Within LAK on r2SCAN geometries, an O atom (bonded to 2 In and 2 Zn; 2.27 Å from the defect) at interstitial H (charge +1; as a hydroxyl; nearest metals Zn at 2.3 Å, Zn at 2.5 Å, In at 2.5 Å, In at 2.7 Å and In at 2.9 Å) in amorphous In-Ga-Zn-O (In:Ga:Zn = 5:1:6) (remark: such values missed their lab check; a learned potential made the glass) is found to have an electric quadrupole coupling constant C_Q of the O-17 nucleus of -2.32 MHz. Within HSE06 on r2SCAN geometries, an O atom (bonded to 3 In and 1 Ga; 3.05 Å from the defect) at an O vacancy holding one H (charge -1; as H on metal; the missing O was bonded to 1 In and 3 Zn; nearest metals In at 1.4 Å, Zn at 2.2 Å, Zn at 2.4 Å, Zn at 3.0 Å and In at 3.2 Å) in InGaZnO4 (amorphous) (remark: such values missed their lab check; a learned potential made the glass; metals trap two of the electrons, and in HSE06 such forms are almost never as stable as charge +1; includes a lasting rearrangement of the glass) is found to have an electric quadrupole coupling constant C_Q of the O-17 nucleus of -2.73 MHz. An O atom (bonded to 3 Ga; 2.91 Å from the defect) at interstitial H (charge +1; as a hydroxyl; nearest metals Ga at 2.4 Å, Zn at 2.4 Å, Ga at 2.6 Å, Ga at 3.1 Å and Ga at 3.2 Å) in a-GaZnO (Ga:Zn = 5:1) was studied in HSE06 on r2SCAN geometries (remark: such values missed their lab check; a learned potential made the glass), where its electric quadrupole coupling constant C_Q of the O-17 nucleus equals 6.09 MHz. An O atom (bonded to 3 In and 1 Zn; 3.01 Å from the defect) at an O vacancy (charge 0; the missing O was bonded to 3 In and 1 Zn; nearest metals Zn at 1.9 Å, In at 2.1 Å, In at 2.2 Å, In at 2.7 Å and Zn at 3.3 Å) in a-InZnO (In:Zn = 1:1) was studied in DFT-r2SCAN (remark: such values missed their lab check; a learned potential made the glass; the structure isn't a minimum in HSE06; it may ionize in a larger cell), where its electric quadrupole coupling constant C_Q of the O-17 nucleus equals -2.30 MHz and its EFG asymmetry parameter η equals 0.83. Within LAK on r2SCAN geometries, an O atom (bonded to 4 Ga; 3.23 Å from the defect) at an O vacancy (charge 0; the missing O was bonded to 4 Ga; nearest metals Ga at 1.4 Å, Ga at 2.0 Å, Ga at 2.1 Å, Ga at 2.2 Å and Ga at 3.4 Å) in Ga2O3 (amorphous) (remark: such values missed their lab check; a learned potential made the glass) is found to have an electric quadrupole coupling constant C_Q of the O-17 nucleus of -2.04 MHz. An O atom (bonded to 2 In and 1 Ga; 2.80 Å from the defect) at an O vacancy (charge 0; the missing O was bonded to 3 Ga; nearest metals Ga at 1.5 Å, Ga at 1.7 Å, Ga at 2.5 Å, In at 3.0 Å and Ga at 3.3 Å) in a-InGaO (In:Ga = 1:1) was studied in HSE06 on r2SCAN geometries (remark: such values missed their lab check; a learned potential made the glass; the sign means little, as η is near 1), where its electric quadrupole coupling constant C_Q of the O-17 nucleus equals 4.23 MHz. An O atom (bonded to 3 In and 1 Zn at 1.96 to 2.25 Å) in amorphous In-Ga-Zn oxide (In:Ga:Zn = 10:1:1) (defect-free, quenched sample 2) was studied in HSE06 on r2SCAN geometries (remark: such values missed their lab check; a learned potential made the glass), where its electric quadrupole coupling constant C_Q of the O-17 nucleus equals 2.63 MHz. An O atom (bonded to 1 In and 2 Ga; 2.82 Å from the defect) at interstitial H (charge +1; as a hydroxyl; nearest metals In at 2.7 Å, In at 2.8 Å, In at 2.9 Å, In at 2.9 Å and In at 3.0 Å) in amorphous In-Ga-Zn-O (In:Ga:Zn = 2:3:1) was studied in DFT-r2SCAN (remark: such values missed their lab check; a learned potential made the glass), where its electric quadrupole coupling constant C_Q of the O-17 nucleus equals 5.33 MHz and its EFG asymmetry parameter η equals 0.57. An O atom (bonded to 3 In and 1 Ga at 1.87 to 2.60 Å) in amorphous In-Ga-Zn-O (In:Ga:Zn = 2:1:2) (defect-free, quenched sample 2) was studied in r2SCAN with semicore states (remark: such values missed their lab check; a learned potential made the glass), where its electric quadrupole coupling constant C_Q of the O-17 nucleus equals 2.44 MHz. Within HSE06 on r2SCAN geometries, an O atom (bonded to 2 In and 1 Ga; 2.52 Å from the defect) at an O vacancy holding one H (charge -1; as H on metal; the missing O was bonded to 3 In and 1 Ga; nearest metals Ga at 1.6 Å, In at 1.7 Å, In at 2.3 Å, In at 2.5 Å and Ga at 3.7 Å) in amorphous In-Ga-Zn-O (In:Ga:Zn = 3:2:1) (remark: such values missed their lab check; a learned potential made the glass; it may ionize in a larger cell; metals trap two of the electrons, and in HSE06 such forms are almost never as stable as charge +1) is found to have an electric quadrupole coupling constant C_Q of the O-17 nucleus of 5.64 MHz. An O atom (bonded to 1 Ga and 2 Zn; 2.64 Å from the defect) at interstitial H (charge -1; as H on metal; nearest metals Zn at 1.6 Å, Zn at 1.8 Å, Zn at 2.6 Å, Ga at 2.9 Å and Zn at 3.2 Å) in amorphous Ga-Zn oxide (Ga:Zn = 1:5) was studied in DFT-r2SCAN (remark: such values missed their lab check; a learned potential made the glass; usually not the lowest form at this charge), where its electric quadrupole coupling constant C_Q of the O-17 nucleus equals 4.62 MHz and its EFG asymmetry parameter η equals 0.56. An O atom (bonded to 4 In at 2.11 to 2.28 Å) in In2O3 (amorphous) (defect-free, quenched sample 2) was studied in HSE06 on r2SCAN geometries (remark: such values missed their lab check; a learned potential made the glass), where its electric quadrupole coupling constant C_Q of the O-17 nucleus equals 1.96 MHz. An O atom (bonded to 1 In and 2 Ga; 3.88 Å from the defect) at an O vacancy (charge +2; the missing O was bonded to 2 In and 1 Ga; nearest metals Ga at 2.1 Å, In at 2.4 Å, In at 2.7 Å, Ga at 3.0 Å and Ga at 3.4 Å) in a-InGaO (In:Ga = 1:2) was studied in LAK on r2SCAN geometries (remark: such values missed their lab check; a learned potential made the glass), where its electric quadrupole coupling constant C_Q of the O-17 nucleus equals -5.47 MHz. An O atom (bonded to 1 In, 1 Ga and 2 Zn; 3.03 Å from the defect) at an O vacancy holding two H (charge 0; as two H on metals; the missing O was bonded to 3 In and 1 Zn; nearest metals In at 2.1 Å, Zn at 2.3 Å, In at 2.5 Å, In at 2.6 Å and Zn at 3.4 Å) in amorphous In-Ga-Zn-O (In:Ga:Zn = 1:1:2) was studied in LAK on r2SCAN geometries (remark: such values missed their lab check; a learned potential made the glass; includes a lasting rearrangement of the glass), where its electric quadrupole coupling constant C_Q of the O-17 nucleus equals -2.90 MHz. Within DFT-r2SCAN, an O atom (bonded to 3 Ga; 2.86 Å from the defect) at an O vacancy (charge +2; the missing O was bonded to 3 Ga; nearest metals Ga at 2.5 Å, Ga at 2.7 Å, Ga at 3.3 Å, Zn at 3.3 Å and Zn at 3.4 Å) in amorphous In-Ga-Zn oxide (In:Ga:Zn = 1:2:1) (remark: such values missed their lab check; a learned potential made the glass; includes a lasting rearrangement of the glass) is found to have an electric quadrupole coupling constant C_Q of the O-17 nucleus of 4.78 MHz and an EFG asymmetry parameter η of 0.66. An O atom (bonded to 2 In and 1 Ga; 3.88 Å from the defect) at an O vacancy holding one H (charge -1; as H on metal; the missing O was bonded to 1 In, 1 Ga and 1 Zn; nearest metals Ga at 1.4 Å, In at 1.8 Å, Zn at 2.2 Å, In at 3.2 Å and Zn at 3.3 Å) in amorphous In-Ga-Zn-O (In:Ga:Zn = 4:2:3) was studied in LAK on r2SCAN geometries (remark: such values missed their lab check; a learned potential made the glass; it may ionize in a larger cell; metals trap two of the electrons, and in HSE06 such forms are almost never as stable as charge +1; the sign means little, as η is near 1), where its electric quadrupole coupling constant C_Q of the O-17 nucleus equals -3.64 MHz.